crystal & system & method & remark & result \\
\hline
fluorinated wurtzite ZnO(10-10), with 11.9 F per nm² & ligand transfer F* + MoO2Cl2 → Cl* + MoO2FCl, which hands Cl to a top Zn atom (originally bonded to 4 F and 1 O), 1.34 nm² cell & rev-vdW-DF2//r2SCAN+rVV10 & not checked against measurements; other bonds change too; the surface is metastable, as it has a lower form & adsorption energy before reaction (negative if bound) -0.64 eV; reaction energy from the separated reactants to the separated products -0.48 eV; ΔE_rxn (separated reactants → adsorbed products, before desorption) -0.22 eV \\
bare rutile SnO2(110) & etch step *SnBr + HBr(g) → *SnBr-Br + H (on 1 O) (HBr splitting its H-Br bond; once the site has reacted with 1 HBr), 1.29 nm² cell & r2SCAN+rVV10 & not checked against measurements; sensitive to the slab's thickness & reactant adsorption energy (negative if bound) -0.43 eV \\
fluorinated α-Al2O3(0001) with 10.2×10¹⁴ F/cm² & ligand transfer F* + TiCl4 → Cl* + TiFCl3, which hands Cl to a top Al atom (originally bonded to 2 O and 2 F; already with 2 Cl in place of as many F), 1.37 nm² supercell & ωB97M-V//r2SCAN+rVV10 & not checked against measurements; the starting surface has a lower form & adsorption energy before reaction (negative if bound) -0.83 eV \\
hydroxylated m-HfO2(-111) (2.3 terminal OH nm⁻², 2.3 bridging OH nm⁻²) & reaction O-H* + SiH2(NHtBu)2 → O-SiH2(NHtBu)* + tBuNH2 (first ligand exchange), cell area 1.31 nm² & HSE06-D3(BJ)//r2SCAN+rVV10 & not checked against measurements; a more strongly bound state lies off this path; the gas binds more strongly elsewhere, from where a barrier would be higher & reactant adsorption energy (negative if bound) -1.54 eV \\
slab of Ge(111) whose top-layer atoms are each capped with one H & etch step (*Ge)SiH(OH)2 + HCl(g) → *GeH + SiHCl(OH)2(g) (HCl breaking the last Si-Ge back bond), cell area 1.25 nm² & HSE06-D3(BJ)//r2SCAN+rVV10 with a ωB97M-V cluster correction & not checked against measurements & reactant adsorption energy (negative if bound) -0.31 eV; reaction energy from separated reactants to separated products -0.68 eV; ΔE (separated reactants → adsorbed products) -0.96 eV; desorption energy of the gas-phase product 0.28 eV \\
OH-terminated amorphous InGaZnO4 (6.9 OH nm⁻²) & reaction O-H* + In(NMe2)3 → O-In(NMe2)2* + HNMe2 (first ligand exchange), cell area 1.16 nm² & HSE06-D3(BJ)//r2SCAN+rVV10 & not checked against measurements; one patch of a glass that a learned potential made & reactant adsorption energy (negative if bound) -3.16 eV; reaction energy from separated reactants to separated products -1.83 eV; reaction energy at the best site found, after byproduct desorption and relative to the separated reactants -2.55 eV; energy of the adsorbed products relative to the separated reactants, prior to desorption -2.55 eV; desorption energy E_des of the gaseous product 0.73 eV \\
amorphous SiO2 with 4.1 F per nm² & etch step (*O)2SiF2 + COF2(g) → (*O)SiF3 + *OCOF (COF2 breaking the Si-O back bond; once the site has reacted with 1 HF), at the Si that starts bonded to F at 1.56, F at 1.57, O at 1.60 and O at 1.60 Å, whose 1.60 Å bond breaks, 1.45 nm² cell & rev-vdW-DF2//r2SCAN+rVV10 & not checked against measurements; one patch of a glass that a learned potential made; one site of one small amorphous model; the surface is metastable, as it has a lower form & reactant adsorption energy (negative if bound) -0.36 eV; product energy relative to the separated reactants -0.53 eV; reaction energy E_rxn of product formation at the best site located, referenced to infinitely separated reactants -0.65 eV \\
hydroxylated (111) surface of bixbyite-type Y2O3, bearing 3.1 bridging OH groups per square nanometre & reaction O-H* + WF6 → O-WF5* + HF (first ligand exchange), 1.94 nm² supercell & HSE06-D3(BJ)//r2SCAN+rVV10 & not checked against measurements; a more strongly bound state lies off this path & adsorption energy before reaction (negative if bound) -3.34 eV \\
H-terminated diamond(110) & reaction NH2(g) + H* → NH3(g) (abstraction by a radical) at a surface C atom, 1.07 nm² supercell & HSE06-D3(BJ)//r2SCAN+rVV10 with a CCSD(T) cluster correction & not checked against measurements & adsorption energy before reaction (negative if bound) -0.13 eV; reaction energy from separated reactants to separated products -0.48 eV; ΔE_rxn from the separated reactants to the adsorbed products, prior to desorption -0.69 eV; E_des of the gaseous product 0.21 eV \\
hydroxyl-terminated hexagonal La2O3(0001) with a surface OH density of 10.0 nm⁻² & reaction O-H* + WF6 → O-WF5* + HF (first ligand exchange), 1.20 nm² supercell & rev-vdW-DF2//r2SCAN+rVV10 & not checked against measurements; a more strongly bound state lies off this path; other bonds change too & adsorption energy before reaction (negative if bound) -2.82 eV \\
In2O3(111) (bixbyite, Ia-3, fluorinated surface, 3.4 F/nm²) & ligand transfer F* + SiHCl(CH3)2 → H* + SiFCl(CH3)2, which hands H to a top In atom (originally bonded to 3 O and 3 F), 1.78 nm² supercell & HSE06-D3(BJ)//r2SCAN+rVV10 & not checked against measurements; the reagent may bind far more strongly at the surface's O & adsorption energy before reaction (negative if bound) -0.58 eV \\
amorphous Si2N2O surface with 1.7 NH2/nm², 3.4 OH/nm² and 3.4 NH/nm² & etch step (*N)(*O)2Si(OH) + H2O(g) → (*N)(*O)Si(OH)2 + *OH (H2O breaking the Si-O back bond, with a neighbouring group of the surface as the proton's relay), at the Si atom initially coordinated to three O at 1.62, 1.63 and 1.63 Å and one N at 1.71 Å, breaking the 1.63 Å bond, 1.18 nm² supercell & r2SCAN+rVV10 & not checked against measurements; one patch of a glass that a learned potential made; one site of one small amorphous model; the surface is metastable, as it has a lower form & reactant adsorption energy (negative if bound) -0.96 eV; reaction energy E_rxn of product formation at the best site located, referenced to infinitely separated reactants -0.34 eV \\
clean GaP(110) surface & etch step COF2(g) → COF (on 1 P) + F (on 1 Ga) (COF2 breaking its C-F bond), 1.25 nm² supercell & rev-vdW-DF2//r2SCAN+rVV10 & not checked against measurements; the adsorbed state is a chemically bound adduct; the path starts from an adduct & adsorption energy before reaction (negative if bound) -0.67 eV \\
(2×1) Si(100) with Cl on every dimer atom, one each & etch step (*Si)2(*SiCl)SnCl + Cl(g) → (*Si)2SnCl2 + *SiCl• (Cl• breaking the Sn-Si dimer bond, from the Sn side; Sn in place of the reacting Si atom), 1.18 nm² supercell & rev-vdW-DF2//r2SCAN+rVV10 & not checked against measurements; without the halogen atom's spin-orbit coupling & adsorption energy before reaction (negative if bound) -0.48 eV \\
bare Re(0001) & reaction N2H4 → NHNH2* + H* (dissociative adsorption), 1.05 nm² cell & r2SCAN+rVV10 & not checked against measurements & adsorption energy before reaction (negative if bound) -1.74 eV; reaction energy from separated reactants to product -2.94 eV \\
(0001) surface of β-Si3N4 covered with NH2 (6.0 nm⁻²) and NH (6.0 nm⁻²) & reaction N-H* + ZnMe2 → N-ZnMe* + CH4 (first ligand exchange), cell area 1.50 nm² & rev-vdW-DF2//r2SCAN+rVV10 & not checked against measurements & reactant adsorption energy (negative if bound) -0.42 eV; reaction energy from separated reactants to separated products -0.73 eV; reaction energy at the best site found, after byproduct desorption and relative to the separated reactants -0.82 eV; energy of the adsorbed products relative to the separated reactants, prior to desorption -0.87 eV; desorption energy E_des of the gaseous product 0.14 eV \\
clean InP(110) surface & reaction In(CH3)3(g) → In(CH3)2* + CH3* (dissociative adsorption; In(CH3)2 goes to the P atom and CH3 to the In atom) at two top atoms that face each other across a trough (bare In and bare P), cell area 1.47 nm² & RPBE//r2SCAN+rVV10 & not checked against measurements & reactant adsorption energy (negative if bound) -0.09 eV; reaction energy ΔE (separated reactants → product) -0.20 eV \\
pristine AlN(10-10) & etch step CF4(g) → CF2 (on 1 N) + 2 F (each on 1 Al), with the surface's Al-N formed, and Al-N parted (CF4 breaking its C-F bond), cell area 0.93 nm² & r2SCAN+rVV10 & not checked against measurements; crowded by its periodic images & reactant adsorption energy (negative if bound) -0.38 eV; product energy relative to the separated reactants -5.54 eV \\
Ge(001)-(2×1):H surface, apart from the reacting sites & reaction AsH3(g) → AsH2* + H* (dissociative adsorption; AsH2 goes to the Ge atom and H to the Sn atom) at the two atoms of one dimer (bare Ge and bare Sn), 2.56 nm² supercell & RPBE//r2SCAN+rVV10 & not checked against measurements & adsorption energy before reaction (negative if bound) -0.21 eV; reaction energy from separated reactants to product -0.78 eV \\
LaF3(0001) & ligand transfer F* + SOCl2 → Cl* + SOFCl, which hands Cl to a top La atom (originally bonded to 9 F), 1.33 nm² cell & HSE06-D3(BJ)//r2SCAN+rVV10 & not checked against measurements & adsorption energy before reaction (negative if bound) -0.78 eV; reaction energy from the separated reactants to the separated products -0.32 eV; ΔE_rxn (separated reactants → adsorbed products, before desorption) -0.85 eV; desorption energy (E_des) of the gas-phase product 0.53 eV \\
fluorinated monoclinic ZrO2(-111), with 18.0 F per nm² & ligand transfer F* + CCl4 → Cl* + CFCl3, which hands Cl to a top Zr atom (originally bonded to 5 F and 3 O), 1.33 nm² cell & HSE06-D3(BJ)//r2SCAN+rVV10 & not checked against measurements; the starting site has a lower form; the surface is metastable, as it has a lower form & adsorption energy before reaction (negative if bound) -0.53 eV; ΔE_rxn (separated reactants → adsorbed products, before desorption) 0.35 eV; ΔE (separated reactants → separated products, most stable surface structure found) 0.09 eV \\
otherwise H-terminated 4H-SiC(000-1) with bilayer steps & reaction H(g) + CH3* → CH4(g) (abstraction by a radical) at a surface Si atom at a step's edge, with an H-terminated Si neighbour, 2.62 nm² supercell & RPBE//r2SCAN+rVV10 & not checked against measurements & adsorption energy before reaction (negative if bound) 0.08 eV; ΔE_rxn from the separated reactants to the adsorbed products, prior to desorption -1.51 eV; E_des of the gaseous product -0.07 eV \\
fluorine-passivated β-Ga2O3(010) with 11.6 fluorine atoms per nm² & ligand transfer F* + TiBr4 → Br* + TiFBr3, which hands Br to a top Ga atom (originally bonded to 3 F and 2 O), 1.37 nm² supercell & r2SCAN+rVV10 & not checked against measurements; the surface is metastable, as it has a lower form & adsorption energy before reaction (negative if bound) -1.57 eV; reaction energy from the separated reactants to the separated products -0.77 eV; ΔE_rxn (separated reactants → adsorbed products, before desorption) -1.40 eV; desorption energy (E_des) of the gas-phase product 0.63 eV \\
clean InN(10-10) surface & reaction AlCl3(g) → AlCl2* + Cl* (dissociative adsorption; AlCl2 goes to the N atom and Cl to the In atom) at two top atoms that face each other across a trough (bare In and bare N), 1.61 nm² supercell & HSE06-D3(BJ)//r2SCAN+rVV10 & not checked against measurements & adsorption energy before reaction (negative if bound) -4.07 eV; reaction energy from separated reactants to product -4.15 eV \\